We ran r²SCAN on Cl on Al's site in Al3Ti (I4/mmm) (the 4d Al site, D022 structure) and found that its Ω$_{rel}$ (supercell size: 256 sites) is 3.4 Å³ and its distance from the point-defect atom to the closest titanium atom is 2.80 angstrom.
We ran HSE on the H$_\text{i}$–Zn$_\text{Al}$ pair in wurtzite aluminium nitride (ground-state structure at each charge state q) (remark: not checked against measurements) and found that its relaxation volume for q = +1, E$_{F}$ at the VBM is 8.8 Å³, its relaxation volume of the defect with charge +1, electron chemical potential at the CBM is 15.8 Å³, its rate of change of the formation energy with equibiaxial tensile strain in (001), charge +1, Fermi level at the top of the valence band is -10 meV/%, its dE_f/dε for uniaxial stress ∥ [100] (ε > 0 in tension, q = +1, E$_{F}$ = E$_{VBM}$, min. over orientations) is -42 meV/% and its max. dE_f/dε over orientations (uniaxial stress ∥ [100], tensile ε > 0, q = +1, E$_{F}$ = E$_{VBM}$) is 15 meV/%.
When Sn$_\text{Hf}$ in baddeleyite-type hafnium(IV) oxide (ground-state structure at each charge state q) is calculated with HSE (remark: not checked against measurements), the relaxation volume for q = +1, E$_{F}$ at the VBM is 1.0 Å³ and the relaxation volume of the defect with charge +1, electron chemical potential at the CBM is 1.1 Å³.
We ran r²SCAN on Rh$_\text{Si}$ in diamond cubic elemental silicon (ground-state structure at each charge state q) (remark: the spin is unsure) and found that its relaxation volume for q = -1, E$_{F}$ at the VBM is -5.2 Å³, its relaxation volume of the defect with charge -1, electron chemical potential at the CBM is -2.3 Å³, its minimum dE_f/dε over defect orientations for biaxial tensile strain in the (001) plane, q = -1, E$_{F}$ at the VBM is -41 meV/%, its upper bound over defect orientations of the formation energy change per unit tensile biaxial strain in the (001) plane, charge -1, Fermi level at VBM is 80 meV/%, its dE_f/dε for uniaxial stress ∥ [110] (ε > 0 in tension, q = -1, E$_{F}$ = E$_{VBM}$, min. over orientations) is -108 meV/% and its max. dE_f/dε over orientations (uniaxial stress ∥ [110], tensile ε > 0, q = -1, E$_{F}$ = E$_{VBM}$) is 70 meV/%.
When interstitial fluorine diffusion in dipalladium silicide (P$\bar{6}$2m, No. 189) (at the top of the highest barrier on the 3D diffusion pathway, 1 Si neighboring F) is calculated with r²SCAN (remark: rough, from a coarse k-mesh), the trace of the relaxation volume tensor is 20.0 Å³.
When Ge$_\text{i}$ in 3C-carborundum (F$\bar{4}$3m, No. 216) (at the lowest point of the migration energy curve) is calculated with r²SCAN (remark: not checked against measurements), the relaxation volume for q = +4, E$_{F}$ at the VBM is 12.9 Å³ and the relaxation volume of the defect with charge +4, electron chemical potential at the CBM is 11.1 Å³.
When Mn$_\text{i}$ in diamond-cubic germanium (ground-state structure at each charge state q) is calculated with r²SCAN, the relaxation volume for q = +1, E$_{F}$ at the VBM is 12.8 Å³, the relaxation volume of the defect with charge +1, electron chemical potential at the CBM is 20.3 Å³, the rate of change of the formation energy with equibiaxial tensile strain in (001), charge +1, Fermi level at the top of the valence band is -75 meV/%, the dE_f/dε for uniaxial stress ∥ [110] (ε > 0 in tension, q = +1, E$_{F}$ = E$_{VBM}$, min. over orientations) is -46 meV/% and the max. dE_f/dε over orientations (uniaxial stress ∥ [110], tensile ε > 0, q = +1, E$_{F}$ = E$_{VBM}$) is -27 meV/%.
When the C$_\text{O}$–Al$_\text{Hf}$ pair in hafnium zirconate (Pc, No. 7) (ordered phase of the alloy, minimum-energy defect configuration at each q) is calculated with r²SCAN (remark: not checked against measurements), the relaxation volume of the defect with charge 0 is 4.7 Å³.